Calculated properties

At the r2SCAN+rVV10 level, Sr2SnTe3 (Immm) shows an energy above hull of 38 meV/atom, a cohesive energy of 3.89 eV/atom, a density of 5.27 g/cm³ and a formation energy with spin-orbit coupling of -1.406 eV/atom. According to r2SCAN+U, LiCo(SO4)(OH) (P2_1/c, #14) has an electrons per atom (filled shells, Co 3d) of 7.2, a band centre from the valence band top (filled shells, Co 3d) of -2.35 eV, an electrons per atom (filled shells, H 1s) of 0.3, a band centre from the valence band top (filled shells, H 1s) of -6.40 eV, an electrons per atom (filled shells, S 3p) of 1.2 and a band centre from the valence band top (filled shells, S 3p) of -7.35 eV. At the r2SCAN + SOC level, Sc2CoPt (P4/mmm) shows a magnetic anisotropy constant of -6.70 MJ/m³, a magnetic anisotropy energy of -2.8 meV per magnetic atom and a spin magnetisation of 0.13 T. According to r2SCAN+U shifted to the HSE06 gap, Li6Mn5O10 (Cm, #8) has a refractive index at long wavelengths of 2.02, an electronic permittivity of 4.08, a refractive index at 589 nm of 2.31, a birefringence at long wavelengths of 0.460, a birefringence at 589 nm of 1.042 and an onset of direct absorption at 1 per μm of 2.31 eV.